Simulation summary

Calculations on the reaction O-H* + Ru(acac)2(CO)2 → O-Ru(acac)(CO)2* + Hacac (Ru(acac)2(CO)2 = bis(acetylacetonato)dicarbonylruthenium) at a full inhibitor layer of acetic acid (bound by AcOH + OH* → C2H3O2* + H2O; 3.4 per nm²) on a-SiO2 (4.1 OH/nm²) (in-plane cell area 1.45 nm²) with optB88-vdW//r²SCAN+rVV10 (remark: not checked against measurements; from a constrained structure, not a true saddle; one patch of a glass that a learned potential made; other bonds change too; the slab has a lower form) yield a TS energy relative to separated reactants of 0.87 eV and a change in transition-state energy on inhibition, inhibited minus uninhibited, most favourable site on each surface of 1.39 eV.
With rev-vdW-DF2//r²SCAN+rVV10, we obtain for the reaction [CHO2]* + HfCp(NMe2)3 → NMe2* + [CHO2]Hf(C5H5)(NMe2)2* (HfCp(NMe2)3 = (cyclopentadienyl)tris(dimethylamido)hafnium) at a full inhibitor layer of HCOOH (bound by HCOOH → CHO2* + ½ H2; 7.6 per nm²), less one molecule per cell, on Ru(0001) (clean surface) (in-plane cell area 1.57 nm²) (remark: not checked against measurements) a TS energy relative to separated reactants of 1.63 eV, an activation energy from the adsorbed state of 2.51 eV and an energy of the adsorbed products relative to the separated reactants of -0.44 eV.
With r²SCAN+rVV10, we obtain for the reaction Hf(NMe2)4 → HfC8H24N4(H)* (in which the surface's O-H bond parts, with what it took from the surface in brackets; Hf(NMe2)4 = tetrakis(dimethylamido)hafnium) at a full inhibitor layer of pivalic acid (bound by tBuCOOH + OH* → C5H9O2* + H2O; 3.3 per nm²) on a-HfO2 (6.7 OH/nm²) (in-plane cell area 1.19 nm²) (remark: not checked against measurements; an unconfirmed saddle; one patch of a glass that a learned potential made) a TS energy relative to separated reactants of 1.03 eV, an activation energy from the adsorbed state of 1.67 eV and a change in transition-state energy on inhibition, inhibited minus uninhibited, most favourable site on each surface of 3.48 eV.
Calculations on the reaction [C2H2N3]* + Hf(NMe2)4 → NMe2* + [C2H2N3]Hf(NMe2)3 (Hf(NMe2)4 = tetrakis(dimethylamido)hafnium) at a full inhibitor layer of 1,2,4-triazole (bound by triazole + NH2* → C2H2N3* + NH3; 3.4 per nm²) on amorphous Si3N4 with 4.3×10¹⁴ cm⁻² NH2 and 4.3×10¹⁴ cm⁻² NH (in-plane cell area 1.16 nm²) with HSE06-D3(BJ)//r²SCAN+rVV10 (remark: not checked against measurements; its edge-sharing tetrahedra may be unusually reactive; one patch of a glass that a learned potential made; the slab has a lower form) yield a TS energy relative to separated reactants of 0.72 eV, an activation energy from the adsorbed state of 1.84 eV, an energy of the adsorbed products relative to the separated reactants of -1.85 eV and an energy of the separated products relative to the separated reactants of -0.87 eV.